MgAgAs-type SnNiHf, (110) facet, 10.8 Å film
functional: MACE-MPA-0 (machine-learned potential)
specific surface energy: 1.64 J/m²

D023 Al3Zr, neutral Al vacancy (site 3 of 3), 40-atom cell, Al-rich
functional: DFT (r2SCAN)
E_f: 1.90 eV

AlCu3 (P2_1/m), (010) facet, 5.4 Å film
functional: DFT (PBEsol)
WF: 4.28 eV

GeSiCSn (P3m1), (11-20) facet, 5.6 Å film
functional: DFT (PBEsol)
specific surface energy: 1.08 J/m²